Simulation summary

We ran DFT-r2SCAN on a silicon-for-indium substitution (SiIn) in InAl3As4 (P3m1) (1 of 4 replaced) and found that its unit-cell edge length a is 4.057 Å, its cell length c is 13.37 Å, its mean distance between the dopant and its 4 nearest neighbours is 2.421 Å and its relative change in volume per atom is -1.464 %. When a lithium-for-palladium substitution (LiPd) in SrPd2GeP (I4mm) (1 of 10 replaced) is calculated with DFT-r2SCAN, the unit-cell edge length a is 4.306 Å, the cell length c is 10.09 Å, the mean distance between the dopant and its 4 nearest neighbours is 2.574 Å and the relative change in volume per atom is -0.018 %. When a bismuth-for-sulfur substitution (BiS) in Mg2AgInS4 (I-42m) (Bi doping level: 12.5%) is calculated with DFT-r2SCAN, the unit-cell edge length a is 5.921 Å, the cell length c is 11.39 Å, the mean distance between the dopant and its 4 nearest neighbours is 2.814 Å and the relative change in volume per atom is 5.642 %. Experiment gives YC2 (I4/mmm) a = 3.664, c = 6.169 Å (CaC2 type, 297 K, neutron diffraction). When tetragonal yttrium dicarbide is calculated with DFT-r2SCAN, the unit-cell edge length a is 3.675 Å and the cell length c is 6.187 Å. When Zr5Sb4 (P6_3/mcm) is calculated with DFT-r2SCAN, the unit-cell edge length a is 8.820 Å and the cell length c is 5.951 Å. We ran DFT-r2SCAN on a zirconium-for-antimony substitution (ZrSb) in permingeatite (Cu3SbSe4) (1 of 4 replaced) and found that its unit-cell edge length a is 5.653 Å, its cell length c is 11.29 Å, its mean distance between the dopant and its 4 nearest neighbours is 2.561 Å and its relative change in volume per atom is -0.355 %. When Sb substituting for Ti in ramsdellite TiO2 (Pnma) (12.5% Sb) is calculated with DFT-r2SCAN, the unit-cell edge length a is 9.573 Å, the unit cell dimension b is 3.000 Å, the cell length c is 4.877 Å, the mean distance between the dopant and its 6 nearest neighbours is 2.019 Å and the relative change in volume per atom is 2.984 %. When NaNbRhIn (F-43m) is calculated with DFT-HSE06, the unit-cell edge length a is 6.461 Å, the density is 8.215 g/cc, the mean nearest-neighbour distance is 2.797 Å and the mean separation ⟨d⟩ between sodium and its 8 closest neighbors is 2.798 Å. When a strontium-for-indium substitution (SrIn) in antiperovskite Sc3InN (Pm-3m) (1 of 8 replaced) is calculated with DFT-r2SCAN, the unit-cell edge length a is 4.504 Å, the mean distance between the dopant and its 12 nearest neighbours is 3.280 Å and the relative change in volume per atom is 2.690 %. We ran DFT-r2SCAN on a zirconium-for-tantalum substitution (ZrTa) in Ta4WRu3 (I4/mmm) (1 of 16 replaced) and found that its unit-cell edge length a is 4.502 Å, its cell length c is 12.67 Å, its mean distance between the dopant and its 8 nearest neighbours is 2.783 Å and its relative change in volume per atom is 0.564 %. We ran r2SCAN+D3(BJ) on an arsenic-for-sulfur substitution (AsS) in Hf2TiSSe5 (P3m1) (1 of 4 replaced) and found that its unit-cell edge length a is 3.667 Å, its cell length c is 18.14 Å, its mean distance between the dopant and its 3 nearest neighbours is 2.643 Å and its relative change in volume per atom is -0.833 %. When BaAg2GaGe (P4/nmm) is calculated with DFT-r2SCAN, the unit-cell edge length a is 4.602 Å and the cell length c is 10.94 Å.